Au1 Ba2 In3 in Cm, No. 8 by r2SCAN → N(E) within ~0.2 eV of E_F 0.634 states/eV per atom
Co2 Mn1 Pb1 in Fm-3m, No. 225 by revTPSS → N(E) within ~0.2 eV of E_F 0.432 states/eV per atom, mean Fermi speed 4.863 10⁵ m/s, spin polarization ratio near the Fermi energy 39.52 %, largest local spin magnetic moment μ_spin 3.299 μB
Ir3 Nb1 in Pm-3m, No. 221 by LDA → N(E) within ~0.2 eV of E_F 0.395 states/eV per atom, mean Fermi speed 6.216 10⁵ m/s
Ag1 Al5 Ti1 in P4/mmm, No. 123 by SG4 → N(E) within ~0.2 eV of E_F 0.392 states/eV per atom
Ba4 Ge1 P1 in P4/mmm, No. 123, applied [110]–[001] shear of +1.8% by r2SCAN+SOC → N(E) within ~0.2 eV of E_F 0.627 states/eV per atom, strain energy E_s 0.296 meV/atom, shear stress 0.131 GPa
Ti2WNbRu4 in P4/mmm by HSE06 → N(E) within ~0.2 eV of E_F 0.869 states/eV per atom
F2 Mg2 Te1 in I4/mmm, No. 139 by WC → N(E) within ~0.2 eV of E_F 0.124 states/eV per atom
Zr4ZnSn in I422 by PBEsol → N(E) within ~0.2 eV of E_F 1.059 states/eV per atom, Hill shear modulus 50.33 GPa, Young's modulus E in the Hill approximation 131.1 GPa, second-order elastic constant C11 151.8 GPa, second-order elastic constant C12 87.22 GPa, second-order elastic constant C13 89.19 GPa
Hf1 W1 in P4/nmm, No. 129 by LDA → N(E) within ~0.2 eV of E_F 1.177 states/eV per atom, mean Fermi speed 3.692 10⁵ m/s
Ta1 W6 in R-3m, No. 166 by vdW-DF2 → N(E) within ~0.2 eV of E_F 0.417 states/eV per atom
Ca1 Ga4 in I4/mmm, No. 139 by PBEsol → N(E) within ~0.2 eV of E_F 0.207 states/eV per atom, isotropically averaged Drude plasma energy 4.921 eV, basal-plane Drude plasma energy ħω_p 5.661 eV, c-axis Drude plasma frequency 2.923 eV, direction-averaged resistivity scaling figure of merit (ρ_0λ) 21.25 10⁻¹⁶ Ω m², basal-plane ρλ 16.54 10⁻¹⁶ Ω m²
Zr2AgCu in P4mm, on the lattice of Ti2AgCu by LAK → N(E) within ~0.2 eV of E_F 0.472 states/eV per atom, mean Fermi speed 5.672 10⁵ m/s
YGe3 in Cmcm, +2% uniaxial strain along [010] by HSE03 → N(E) within ~0.2 eV of E_F 0.261 states/eV per atom, strain energy E_s 3.064 meV/atom, uniaxial normal stress (compression negative) 2.434 GPa
Sc1 Sr2 in R-3m, No. 166 by HISS → N(E) within ~0.2 eV of E_F 1.520 states/eV per atom, mean Fermi speed 2.161 10⁵ m/s, Hill shear modulus 6.73 GPa, Young's modulus E in the Hill approximation 17.87 GPa, second-order elastic constant C11 26.25 GPa, second-order elastic constant C12 14.70 GPa
Ag2 Pd1 Y3 in P-3m1, No. 164, same cell size and shape as Y3PdZn2 by WC → N(E) within ~0.2 eV of E_F 0.673 states/eV per atom
Ni1 Pt1 Si1 in P3m1, No. 156, [1-100] axis strained uniaxially by +3.6% by HSEsol → N(E) within ~0.2 eV of E_F 0.299 states/eV per atom, strain energy E_s 6.272 meV/atom, uniaxial normal stress (compression negative) 4.010 GPa
Co1 O3 V1 in Cmcm, No. 63 by PBEsol (remark: doubtful) → N(E) within ~0.2 eV of E_F 0.580 states/eV per atom, spin polarization ratio near the Fermi energy -100 %, largest local spin magnetic moment μ_spin 2.259 μB
Ni3 Si1 Zn3 in R-3m, No. 166, same cell size and shape as Ni3Zn3Ga by r2SCAN+rVV10 (remark: doubtful) → N(E) within ~0.2 eV of E_F 0.473 states/eV per atom
Nb1 Pt2 in Cmcm, No. 63 by HSE06 → N(E) within ~0.2 eV of E_F 0.327 states/eV per atom
L21 ZrPd2Al, under biaxial strain of +3% in the (001) plane, other dimensions fixed by PBEsol+SOC → N(E) within ~0.2 eV of E_F 0.712 states/eV per atom, mean Fermi speed 3.874 10⁵ m/s
Cr3 Fe1 W2 in Amm2, No. 38 by LDA → N(E) within ~0.2 eV of E_F 1.112 states/eV per atom, spin polarization ratio near the Fermi energy 33.68 %, largest local spin magnetic moment μ_spin 1.468 μB
platinum in Cmcm, No. 63 by PBEsol → N(E) within ~0.2 eV of E_F 1.780 states/eV per atom, mean Fermi speed 3.934 10⁵ m/s, ΔE vs. FCC 62.84 meV/atom
Co4 Fe1 Zn3 in P4/mmm, No. 123 by r2SCAN → N(E) within ~0.2 eV of E_F 0.689 states/eV per atom, spin polarization ratio near the Fermi energy -52.89 %, largest local spin magnetic moment μ_spin 3.005 μB
Ag5 Al1 in P4/mmm, No. 123, [100] axis strained uniaxially by -0.75% by HSE06 → N(E) within ~0.2 eV of E_F 0.244 states/eV per atom, strain energy E_s 0.379 meV/atom, uniaxial normal stress (compression negative) -0.961 GPa